Compound & Symmetry & System & Functional & Remark & Result \\
\hline
(0001)-oriented β-Si₃N₄ with surface concentrations of 6.0 × 10¹⁴ NH₂/cm² and 6.0 × 10¹⁴ NH/cm² & - & O atom (in C5H13O2Si; bonded to C and Si; one of 2 alike) of the adsorbed product of the step N-H* + Si(nPr)(OMe)3 → N-Si(nPr)(OMe)2* + MeOH, coverage 0.67 per nm² & PBEsol ΔSCF on r2SCAN+rVV10 geometries & not checked against measurements; the product may have lower forms & core-level O 1s binding-energy shift (relative to O bonded to C and Si in gaseous Si(nPr)(OMe)3) -1.52 eV \\
amorphous InGaZnO₄ & - & O atom (of a hydroxyl; neighbours In at 2.13 Å (which has 5 O), In at 2.19 Å (6 O); H at 0.979 Å; 0.98 Å from the defect) at interstitial H (charge +1; as a hydroxyl; nearest metals Zn at 2.3 Å, In at 2.5 Å, In at 2.6 Å, Ga at 2.8 Å and Zn at 3.0 Å) & r2SCAN ΔSCF & a learned potential made the glass; without the cell's charged background, about 0.2 eV higher per unit of positive charge & EB(O 1s) − ⟨EB(O 1s, defect-free film)⟩ 0.96 eV \\
low-cristobalite SiO₂ (101) facet terminated by single silanols at 4.9/nm² & - & O atom (in C9H24HfN3O3; bonded to 2 O) of the adsorbed product of the step O-Hf(NEtMe)3* + O3 → O-Hf(NEtMe)2(NMeCHMe-OOOH)* (earlier: Hf(NEtMe)4 binds at O-H and loses NEtMe as HNEtMe), coverage 0.61 per nm² & PBEsol ΔSCF on r2SCAN+rVV10 geometries & not checked against measurements; the product may have lower forms; less sure, as electrons probably drifted into a level that the hole pulls down & core-level O 1s binding-energy shift (relative to O bonded to 2 O in gaseous O3) -7.37 eV \\
amorphous InGaZnO_x (In/Ga/Zn molar ratio 5/1/6) & - & O atom (of a hydroxyl; neighbours In at 2.13 Å (which has 5 O), In at 2.21 Å (5 O), In at 2.47 Å (6 O); H at 1.006 Å; 1.01 Å from the defect) at an O vacancy holding two H (charge +2; as one H on metal and a hydroxyl; the missing O was bonded to 3 In; nearest metals In at 2.0 Å, In at 2.3 Å, In at 2.6 Å, In at 2.9 Å and In at 3.3 Å) & LAK ΔSCF on r2SCAN geometries & a learned potential made the glass; without the cell's charged background, about 0.2 eV higher per unit of positive charge & EB(O 1s) − ⟨EB(O 1s, defect-free film)⟩ 1.86 eV \\
amorphous indium-zinc oxide (1:1 In:Zn) & - & O atom (neighbours Zn at 1.85 Å (which has 3 O), In at 2.09 Å (5 O), Zn at 2.10 Å (4 O), Zn at 2.22 Å (4 O); 2.76 Å from the defect) at an O vacancy (charge 0; the missing O was bonded to 2 In and 3 Zn; nearest metals Zn at 1.7 Å, In at 2.0 Å, Zn at 2.2 Å, Zn at 2.6 Å and In at 2.6 Å) & r2SCAN ΔSCF & not checked against measurements; a learned potential made the glass & EB(O 1s) − ⟨EB(O 1s, defect-free film)⟩ 0.70 eV \\
La-doped HfO₂/SiO₂/Si(001) & - & O atom (bonded to 2 Si at 1.62 to 1.73 Å with an angle of 153°; 1.7 Å from the defect's centre; at the Si/SiO2 interface at the channel's upper face) at a Si dangling bond (backed by two Si and one O) (charge -1; 0.2 Å into the Si from the Si/SiO2 interface at the channel's upper face) in a stack & r2SCAN ΔSCF on HSE06 geometries & atoms' shifts narrowly missed their lab check; one small model of the interface & O 1s XPS peak shift on the binding-energy scale, measured from the mean position inside the defect-free amorphous SiO₂ covering the top of the channel -2.15 eV \\
metal-insulator-metal stack (amorphous ZrO₂, TiN(001) electrodes) & - & O atom (bonded to 2 Zr at 1.99 to 2.16 Å and 1 Ti at 2.03 Å; 2.0 Å into the amorphous ZrO2 from the electrode's outer plane) in a stack & LAK ΔSCF on r2SCAN geometries & atoms' shifts narrowly missed their lab check; one small model of the interface; the stack has a lower, rebuilt form; the shift's zero is unsure by a few tenths of an eV & O 1s core-level shift with respect to the mean binding energy in a-ZrO₂ 3–5.5 Å from the metal -0.36 eV \\
(001)Si/SiO₂ structure (model no. 3) & - & O atom (bonded to 2 Si at 1.59 to 1.65 Å with an angle of 164°; 1.6 Å from the defect's centre; 0.3 Å into the amorphous SiO2 from the interface) at a Si dangling bond (backed by two Si and one O) (charge +1; 1.0 Å into the Si from the interface) in a stack & HSE06 ΔSCF & atoms' shifts narrowly missed their lab check; one small model of the interface & O 1s core-electron binding energy shift (ΔCEBE), zeroed at the interior average of the amorphous SiO₂ film without the defect -0.07 eV \\
Mo(110) with one threefold-site O atom per two top-layer Mo atoms (2×1 periodicity) & - & O atom (in C5MoO5; bonded to C, and to Mo of the surface; O-C 1.25 Å, O-surface Mo 2.17 Å) of reacted Mo(CO)6 (split into C5MoO5 (on Mo and O) and CO (on Mo)), coverage 0.89 per nm² & PBEsol ΔSCF on r2SCAN+rVV10 geometries & not checked against measurements; other products may be lower & core-level shift (CLS) of O 1s, after addition of the surface's pre-adsorption work function, with respect to O bound to C in the free hexacarbonylmolybdenum(0) molecule -3.55 eV \\
amorphous In-Ga oxide (In:Ga = 1:1) & - & O atom (of a hydroxyl; neighbours Ga at 1.86 Å (which has 4 O), In at 2.14 Å (5 O); H at 1.038 Å; 1.04 Å from the defect) at interstitial H (charge +1; as a hydroxyl; nearest metals Ga at 2.4 Å, In at 2.7 Å, Ga at 2.8 Å, In at 2.9 Å and In at 3.1 Å) & r2SCAN ΔSCF & a learned potential made the glass; includes a lasting rearrangement of the glass; without the cell's charged background, about 0.2 eV higher per unit of positive charge & EB(O 1s) − ⟨EB(O 1s, defect-free film)⟩ 1.06 eV \\
wurtzite ZnO & P63mc & Sn on Zn's site next to a vacancy of Zn, charge 0, atom: O with 3 Zn at 1.88 to 1.89 Å, 2.1 Å from the defect & HSE06 ΔSCF on r2SCAN geometries & such values missed their lab check & O 1s XPS chemical shift relative to the defect-free host -1.29 eV \\
HfO₂/SiO₂ on strained Si₀.₇₅Ge₀.₂₅(001) lattice-matched in plane to Si & - & O atom (bonded to 2 Si at 1.59 to 1.67 Å with an angle of 138°; 3.4 Å from the defect's centre; 0.8 Å into the amorphous SiO2 from the Si0.75Ge0.25/SiO2 interface at the channel's lower face) at a Si dangling bond (backed by two Ge and one Si) (charge -1; 0.3 Å into the Si0.75Ge0.25 from the Si0.75Ge0.25/SiO2 interface at the channel's lower face) in a stack & HSE06 ΔSCF & atoms' shifts narrowly missed their lab check; one small model of the interface; the alloy is an ordered stand-in & XPS binding-energy shift of O 1s from the same atom's defect-free value -0.51 eV \\
amorphous InGaZnO_x (In/Ga/Zn molar ratio 10/1/1) & - & O atom (neighbours Ga at 1.86 Å (which has 4 O), In at 2.06 Å (5 O), In at 2.17 Å (3 O); 3.22 Å from the defect) at an O vacancy (charge 0; the missing O was bonded to 3 In; nearest metals In at 1.4 Å, In at 2.1 Å, In at 2.2 Å, In at 3.2 Å and In at 3.6 Å) & LAK ΔSCF on r2SCAN geometries & not checked against measurements; a learned potential made the glass & EB(O 1s) − ⟨EB(O 1s, defect-free film)⟩ 0.52 eV \\
amorphous HfO2 and amorphous SiO2 between TiN(001) electrodes with 1.7 more O per nm² & - & added O atom (bonded to 4 Ti at 1.89 to 1.91 Å; 3.2 Å into the electrode from the electrode's outer plane against the amorphous HfO2) at interstitial O (3.2 Å into the electrode from the electrode's outer plane against the amorphous HfO2) in a stack & PBEsol ΔSCF on r2SCAN geometries & atoms' shifts narrowly missed their lab check; one small model of the interface; the shift's zero is unsure by a few tenths of an eV; includes this model's interface dipole & O 1s BE shift (reference: mean peak position in defect-free amorphous HfO₂, 3–5.5 Å from the metal) -0.53 eV; initial-state O 1s binding-energy shift with respect to the mean peak position 3–5.5 Å from the metal in amorphous HfO₂ without the defect 0.28 eV; final-state relaxation contribution to the O 1s BE shift relative to the average for atoms 3 to 5.5 Å from the metal in pristine amorphous HfO₂ -0.81 eV \\
amorphous InGaZnO_x (In/Ga/Zn molar ratio 1/2/1) & - & O atom (neighbours In at 2.05 Å (which has 5 O), In at 2.09 Å (6 O), Zn at 2.10 Å (4 O), In at 2.56 Å (5 O); 2.44 Å from the defect) at interstitial H (charge -1; as H on metal; nearest metals Zn at 1.7 Å, In at 2.0 Å, In at 2.6 Å, Zn at 3.0 Å and Ga at 3.1 Å) & r2SCAN ΔSCF & not checked against measurements; a learned potential made the glass; usually not the lowest form at this charge; without the cell's charged background, about 0.2 eV higher per unit of positive charge & EB(O 1s) − ⟨EB(O 1s, defect-free film)⟩ -0.85 eV \\
HfO₂ (monoclinic, (001) orientation) between TiN(111) electrode layers & - & O atom (bonded to 3 Hf at 2.00 to 2.14 Å; 3.1 Å into the monoclinic HfO2(001) from the electrode's outer plane) in a stack & PBEsol ΔSCF on r2SCAN geometries & atoms' shifts narrowly missed their lab check; one small model of the interface; the shift's zero is unsure by a few tenths of an eV & O 1s XPS chemical shift referenced to the average binding energy of sites 3 to 5.5 Å from the metal in monoclinic HfO₂(001) -0.47 eV; initial-state part of ΔEB(O 1s) w.r.t. the mean EB of sites 3–5.5 Å from the metal in monoclinic HfO₂(001) -0.39 eV; O 1s final-state shift in BE vs. the average 3–5.5 Å from the metal in m-HfO₂(001) -0.08 eV \\
bare RuAl(110) & - & O atom (in C2CoNO3; bonded to C, and to Ru of the surface) of reacted Co(CO)3(NO) (split into C2CoNO3 (on Al and Ru) and CO (on Ru)), coverage 1.00 per nm² & r2SCAN ΔSCF on r2SCAN+rVV10 geometries & not checked against measurements; other products may be lower & ΔBE(O 1s) vs. O bonded to C in Co(CO)₃(NO)(g) (adsorbate-free surface work function Φ added) -4.47 eV; O 1s XPS shift due to initial-state effects, relative to C-bound O in Co(CO)₃(NO) vapor, after adding the work function of the surface without adsorbate -1.04 eV; screening term in ΔEB(O 1s) relative to C-bound O in Co(CO)₃(NO)(g), with the adsorbate-free work function φ added to the Fermi-referenced EB -3.43 eV \\
amorphous indium-gallium oxide (1:2 In:Ga) & - & O atom (neighbours Ga at 1.83 Å (which has 4 O), In at 2.05 Å (5 O), In at 2.14 Å (6 O); 2.39 Å from the defect) at an O vacancy holding two H (charge 0; as two H on metals; the missing O was bonded to 4 Ga; nearest metals Ga at 1.6 Å, Ga at 2.1 Å, Ga at 2.3 Å, Ga at 2.3 Å and Ga at 3.2 Å) & HSE06 ΔSCF on r2SCAN geometries & not checked against measurements; a learned potential made the glass & EB(O 1s) − ⟨EB(O 1s, defect-free film)⟩ -0.12 eV \\
amorphous InGaZnO_x (In/Ga/Zn molar ratio 2/1/1) & - & O atom (neighbours In at 2.05 Å (which has 4 O), Ga at 2.07 Å (5 O), In at 2.14 Å (5 O), In at 2.40 Å (6 O); 3.67 Å from the defect) at an O vacancy holding two H (charge 0; as two H on metals; the missing O was bonded to 4 In; nearest metals In at 1.9 Å, In at 2.4 Å, In at 2.6 Å, In at 3.5 Å and In at 3.6 Å) & LAK ΔSCF on r2SCAN geometries & not checked against measurements; a learned potential made the glass; includes a lasting rearrangement of the glass & EB(O 1s) − ⟨EB(O 1s, defect-free film)⟩ 0.63 eV \\
amorphous InGaZnO_x (In/Ga/Zn molar ratio 1/1/2) & - & O atom (neighbours Ga at 1.83 Å (which has 4 O), Zn at 2.16 Å (5 O), Zn at 2.18 Å (5 O), In at 2.19 Å (5 O); 3.35 Å from the defect) at an O vacancy (charge +2; the missing O was bonded to 2 In and 2 Zn; nearest metals Zn at 1.7 Å, In at 2.6 Å, Ga at 3.0 Å, Zn at 3.1 Å and Zn at 3.2 Å) & HSE06 ΔSCF on r2SCAN geometries & not checked against measurements; a learned potential made the glass; includes a lasting rearrangement of the glass; without the cell's charged background, about 0.2 eV higher per unit of positive charge & EB(O 1s) − ⟨EB(O 1s, defect-free film)⟩ 0.58 eV \\
adsorbate-free W(110) & - & O atom (bonded to C, and to 2 W of the surface) of intact adsorbed MeCHO, coverage 0.88 per nm² & RPBE ΔSCF on r2SCAN+rVV10 geometries & not checked against measurements & core-level O 1s binding-energy shift (relative to O bonded to C in gaseous MeCHO, after adding the adsorbate-free surface's work function) -2.24 eV \\
monoclinic ZrO₂ & No. 14 & Mg_Zr center, charge -2, atom: O with 2 Zr at 2.00 to 2.09 Å and 1 Mg at 2.08 Å, 2.1 Å from the defect & r2SCAN ΔSCF & such values missed their lab check & O 1s binding energy shift with respect to the corresponding site in the pristine bulk -0.81 eV; O 1s core-level shift with respect to the site-averaged pristine bulk value -1.04 eV; initial-state O 1s binding-energy shift with respect to the corresponding site in the pristine crystal -0.86 eV; final-state term of the O 1s CLS (referenced to the equivalent site in the defect-free bulk) 0.05 eV \\
amorphous HfO2 on amorphous Al2O3 & - & O atom (bonded to 1 Al at 1.83 Å and 3 Hf at 2.12 to 2.30 Å; 2.6 Å from the defect's centre; 0.6 Å into the amorphous HfO2 from the interface) at an O vacancy (charge -2; 0.5 Å into the amorphous Al2O3 from the interface) in a stack & HSE06 ΔSCF & atoms' shifts narrowly missed their lab check; one small model of the interface & XPS binding-energy shift of O 1s from the same atom's defect-free value -0.21 eV \\
amorphous In-Ga-Zn oxide (In:Ga:Zn = 4:1:1) & - & O atom (neighbours Zn at 2.08 Å (which has 4 O), In at 2.09 Å (6 O), In at 2.11 Å (5 O), In at 2.21 Å (6 O)), defect-free, quenched sample 3 & r2SCAN ΔSCF & not checked against measurements; a learned potential made the glass & EB(O 1s) − ⟨EB(O 1s, defect-free film)⟩ 0.14 eV \\
clean CoSi₂(111) surface with Si–Co–Si trilayer termination & - & O atom (in C3H5O; bonded to C, and to Si of the surface) of reacted EtCOOH (split into C3H5O (on Co and Si) and OH (on Si)), coverage 0.91 per nm² & r2SCAN ΔSCF on r2SCAN+rVV10 geometries & not checked against measurements; other products may be lower & core-level O 1s binding-energy shift (relative to O bonded to C in gaseous EtCOOH, after adding the adsorbate-free surface's work function) -1.06 eV; initial-state part of the O 1s shift (relative to O bonded to C in gaseous EtCOOH, after adding the adsorbate-free surface's work function) 2.50 eV; final-state (screening) part of the O 1s shift (relative to O bonded to C in gaseous EtCOOH, after adding the adsorbate-free surface's work function) -3.56 eV \\
amorphous indium-gallium oxide (3:1 In:Ga) & - & O atom (neighbours Ga at 1.83 Å (which has 4 O), In at 2.12 Å (5 O), In at 2.14 Å (6 O); 3.62 Å from the defect) at an O vacancy (charge 0; the missing O was bonded to 2 In and 1 Ga; nearest metals Ga at 1.6 Å, In at 2.0 Å, In at 2.6 Å, In at 2.9 Å and In at 3.7 Å) & LAK ΔSCF on r2SCAN geometries & not checked against measurements; a learned potential made the glass & EB(O 1s) − ⟨EB(O 1s, defect-free film)⟩ -0.02 eV \\
SiO2 on Si0.5Ge0.5(001) strained to Si & - & O atom (bonded to 2 Si at 1.61 to 1.62 Å with an angle of 157°; 4.7 Å into the amorphous SiO2 from the interface) in a stack & PBEsol ΔSCF on HSE06 geometries & atoms' shifts narrowly missed their lab check; one small model of the interface; the alloy is an ordered stand-in & O 1s binding energy shift relative to the average inside the amorphous SiO₂ 0.13 eV; ΔEB(O 1s, initial state) relative to the amorphous SiO₂ interior mean 0.19 eV; screening contribution to the O 1s binding energy shift relative to the average in the amorphous SiO₂ interior -0.06 eV \\